Calculated properties

monoclinic HfO2 [P21/c], S on O's site by r²SCAN -> metastable transition level above valence band (+5/+4) -0.29 eV, metastable transition level above valence band (+4/+3) 1.09 eV, metastable transition level above valence band (+3/+2) 0.25 eV, metastable transition level above valence band (+2/+1) 1.58 eV, metastable transition level above valence band (+1/0) 0.88 eV